With r²SCAN, we obtain for Li2Cu2PuS4 in C2/m, no. 12 a Vzz(Li) of 0.172 ×10²¹ V/m², an asymmetry parameter η of the Li EFG tensor of 0.19, an absolute value of eQV_zz/h at the lithium nucleus of 0.166 MHz, a max. NQR freq. (Li) of 0.084 MHz, a Vzz(Cu) of -0.23 ×10²¹ V/m² and an asymmetry parameter η of the Cu EFG tensor of 0.60.

Calculations on Ti3Nb3GeSi2 in P-62m, no. 189 with r²SCAN yield a Vzz(Ti) of -1.70 ×10²¹ V/m², an asymmetry parameter η of the Ti EFG tensor of 0.03, an absolute value of eQV_zz/h at the titanium nucleus of 10.2 MHz, a max. NQR freq. (Ti) of 2.18 MHz, a Vzz(Nb) of 2.98 ×10²¹ V/m² and an asymmetry parameter η of the Nb EFG tensor of 0.44.

With r²SCAN+rVV10, we obtain for CdC12N2H10Br2 in P-1, no. 2 a Vzz(N) of -6.79 ×10²¹ V/m², an asymmetry parameter η of the N EFG tensor of 0.18, an absolute value of eQV_zz/h at the nitrogen nucleus of 3.35 MHz, a max. NQR freq. (N) of 2.67 MHz, a Vzz(Cd) of -7.08 ×10²¹ V/m² and an asymmetry parameter η of the Cd EFG tensor of 0.47.

With r²SCAN, we obtain for NaBaB9O15 in R3c, no. 161 a Vzz(Na) of 0.66 ×10²¹ V/m², an asymmetry parameter η of the Na EFG tensor of 0.00, an absolute value of eQV_zz/h at the sodium nucleus of 1.66 MHz, a max. NQR freq. (Na) of 0.829 MHz, a Vzz(Ba) of 14.5 ×10²¹ V/m² and an asymmetry parameter η of the Ba EFG tensor of 0.00.

With r²SCAN, we obtain for HfCr5P3 in P21/m a Vzz(Hf) of -11.5 ×10²¹ V/m², an asymmetry parameter η of the Hf EFG tensor of 0.15, an absolute value of eQV_zz/h at the hafnium nucleus of 939 MHz and a max. NQR freq. (Hf) of 201 MHz.

Calculations on BaCa2LaNi in P4/mmm with r²SCAN yield a Vzz(Ni) of 11.0 ×10²¹ V/m², an asymmetry parameter η of the Ni EFG tensor of 0.00, an absolute value of eQV_zz/h at the nickel nucleus of 43.1 MHz and a max. NQR freq. (Ni) of 21.6 MHz.

Calculations on La2C in Fd-3m, no. 227 with r²SCAN yield a Vzz(La) of 4.60 ×10²¹ V/m², an asymmetry parameter η of the La EFG tensor of 0.00, an absolute value of eQV_zz/h at the lanthanum nucleus of 22.9 MHz, a max. NQR freq. (La) of 4.91 MHz, a Vzz(C) of 0.19 ×10²¹ V/m² and an asymmetry parameter η of the C EFG tensor of 0.00.

Calculations on Sr2Ca3Mg4 in P-3m1, no. 164 with r²SCAN yield a Vzz(Sr) of 1.01 ×10²¹ V/m², an asymmetry parameter η of the Sr EFG tensor of 0.00, an absolute value of eQV_zz/h at the strontium nucleus of 7.45 MHz and a max. NQR freq. (Sr) of 1.24 MHz.

With r²SCAN, we obtain for Pt3Sb2 in P-3m1, no. 164 a Vzz(Sb) of 17.2 ×10²¹ V/m², an asymmetry parameter η of the Sb EFG tensor of 0.00, an absolute value of eQV_zz/h at the antimony nucleus of 226 MHz and a max. NQR freq. (Sb) of 67.8 MHz.

With r²SCAN, we obtain for Ca2RuGa3 in P6_3/mmc, no. 194 a Vzz(Ca) of 2.49 ×10²¹ V/m², an asymmetry parameter η of the Ca EFG tensor of 0.00, an absolute value of eQV_zz/h at the calcium nucleus of 2.45 MHz, a max. NQR freq. (Ca) of 0.526 MHz, a Vzz(Ru) of -4.67 ×10²¹ V/m² and an asymmetry parameter η of the Ru EFG tensor of 0.00.

Calculations on Cs2YbInI6 in Fm-3m, no. 225 with r²SCAN+rVV10 yield a Vzz(Cs) of -0.02 ×10²¹ V/m², a Vzz(In) of -0.05 ×10²¹ V/m², an asymmetry parameter η of the In EFG tensor of 0.00, an absolute value of eQV_zz/h at the indium nucleus of 0.897 MHz, a max. NQR freq. (In) of 0.149 MHz and a Vzz(I) of 24.3 ×10²¹ V/m².

With r²SCAN, we obtain for V3Se2S2 in C2/m, no. 12 a Vzz(Se) of -3.72 ×10²¹ V/m², an asymmetry parameter η of the Se EFG tensor of 0.26, a Vzz(S) of -1.62 ×10²¹ V/m², an asymmetry parameter η of the S EFG tensor of 0.85, an absolute value of eQV_zz/h at the sulfur nucleus of 2.73 MHz and a max. NQR freq. (S) of 1.52 MHz.